First-principles data

- InGa2Al3N6 (P3m1): PET-OMAD-S (machine-learned potential) formation energy -0.90 eV/atom
- orthorhombic intermetallic TaW$_3$Nb$_2$ (Cmm2): DFT-LDA (remark: doubtful: it includes the strain energy of another functional's geometry) formation energy -0.02 eV/atom
- cubic BaY$_2$O$_4$ (barium yttrium oxide) (Fd$\bar{3}$m): vdW-DF-cx (remark: doubtful: it includes the strain energy of another functional's geometry) formation energy -3.55 eV/atom
- tetragonal intermetallic ScIn$_2$Al (I$\bar{4}$m2): AM05 formation energy -0.30 eV/atom
- ZrVSn (P4/nmm): r²SCAN formation energy -0.35 eV/atom
- rhombohedral ordered Mg$_{1.5}$Zn$_{0.5}$SnO$_4$ (R$\bar{3}$m): GGA-PBEsol formation energy -2.10 eV/atom
- NiCuTe (F-43m): MACE-MPA-0 (machine-learned potential) formation energy -0.08 eV/atom
- trigonal W$_2$MoSiC$_4$ (P3m1): HSE formation energy 0.46 eV/atom
- orthorhombic intermetallic Ca$_3$YLu$_2$Ir$_6$ (Cmmm): GGA-PBEsol formation energy -0.45 eV/atom
- rhombohedral SrAg$_4$Sb$_2$ (strontium silver antimonide) (R$\bar{3}$m): rev-vdW-DF2 formation energy -0.31 eV/atom
- trigonal ordered Rb$_{0.5}$K$_{1.5}$NaAs (P3m1): vdW-DF-cx formation energy -0.46 eV/atom
- rhombohedral ordered In$_{0.6}$Ga$_{0.4}$P$_{0.4}$Sb$_{0.6}$ (R3m): r²SCAN+D4 formation energy -0.19 eV/atom
- tetragonal intermetallic WZnAl$_2$ (I$\bar{4}$m2): PET-OMat-S (machine-learned potential) formation energy -0.07 eV/atom
- monoclinic SnPdTe$_3$S (Cm): rev-vdW-DF2 formation energy -0.16 eV/atom
- orthorhombic Ca$_4$MgTe$_5$ (calcium magnesium telluride) (Immm): r²SCAN formation energy -1.72 eV/atom
- monoclinic ordered CoPSe$_{0.5}$S$_{0.5}$ (P2$_1$): PET-OMat-S+D3(BJ) (machine-learned potential) formation energy -0.62 eV/atom
- SrCuBiS3 (Cmcm): MACE-MPA-0 (machine-learned potential) formation energy -0.90 eV/atom
- monoclinic ordered Ba$_{0.25}$Sr$_{0.5}$Ca$_{0.25}$Te (P2/m): HSE (remark: doubtful: it includes the strain energy of another functional's geometry) formation energy -1.92 eV/atom
- Cd2La2Sb2N (I4/mmm): DFT-LDA formation energy -0.72 eV/atom
- Sr2AlBiO6 (I4/m): HSE formation energy -2.28 eV/atom
- monoclinic ordered Cd$_{0.5}$Hg$_{0.5}$Te$_{0.5}$Se$_{0.5}$ (Cm): DFT-LDA formation energy -0.28 eV/atom
- monoclinic GaB$_4$As$_5$ (Cm): r²SCAN formation energy -0.07 eV/atom
- Sr2Pb2Ge2Sb3As (Cm): r²SCAN formation energy -0.45 eV/atom
- monoclinic Al$_2$B$_4$As$_3$PSb$_2$ (Cm): r²SCAN formation energy -0.01 eV/atom